VF3 (vanadium(III) fluoride) (space group C2/c)
functional: r2SCAN + spin-orbit coupling
magneto-crystalline anisotropy energy density K_MCA: 0.16 MJ/m³
magnetic anisotropy ΔE: 0.051 meV per magnetic atom
anisotropy field: 0.88 T
hardness parameter κ: 0.97
theoretical maximum energy product: 43 kJ/m³

Cr3Se2S2 (space group C2/m)
functional: r2SCAN + spin-orbit coupling
magneto-crystalline anisotropy energy density K_MCA: 0.065 MJ/m³
magnetic anisotropy ΔE: 0.018 meV per magnetic atom
anisotropy field: 0.19 T
hardness parameter κ: 0.33
theoretical maximum energy product: 103 kJ/m³

MgMn4Rh5 (space group P4/mmm)
functional: r2SCAN + spin-orbit coupling
magneto-crystalline anisotropy energy density K_MCA: -0.025 MJ/m³
magnetic anisotropy ΔE: -0.0055 meV per magnetic atom

Hf2CrSi2 (space group C2/m)
functional: r2SCAN + spin-orbit coupling
magneto-crystalline anisotropy energy density K_MCA: 0.015 MJ/m³
magnetic anisotropy ΔE: 0.0078 meV per magnetic atom

Zr4MnPd (space group P4/mcc)
functional: r2SCAN + spin-orbit coupling
magneto-crystalline anisotropy energy density K_MCA: -0.35 MJ/m³
magnetic anisotropy ΔE: -0.26 meV per magnetic atom

NbCoRhPt (space group Pmmm)
functional: r2SCAN + spin-orbit coupling
magneto-crystalline anisotropy energy density K_MCA: 0.47 MJ/m³
magnetic anisotropy ΔE: 0.17 meV per magnetic atom

Zr2CrZn (space group P4/mmm)
functional: r2SCAN + spin-orbit coupling
magneto-crystalline anisotropy energy density K_MCA: 0.83 MJ/m³
magnetic anisotropy ΔE: 0.38 meV per magnetic atom
anisotropy field: 7.5 T
hardness parameter κ: 3.67
theoretical maximum energy product: 15 kJ/m³

FeAuI4 (space group I-4)
functional: r2SCAN + spin-orbit coupling
magneto-crystalline anisotropy energy density K_MCA: 0.21 MJ/m³
magnetic anisotropy ΔE: 0.29 meV per magnetic atom